{"formula": "Pt2Bi3Sb", "sg": "R-3", "case": "(0001) surface, 4.0 Å film", "xc": "LDA", "remark": "doubtful", "near-Fermi-level density of states (DOS, window half-width ≈ 0.2 eV) [states/eV per atom]": 0.331}
{"formula": "Sn2GeSi", "sg": "Cm", "xc": "revPBE", "near-Fermi-level density of states (DOS, window half-width ≈ 0.2 eV) [states/eV per atom]": 0.391, "Fermi-surface average of v_F [10⁵ m/s]": 8.703}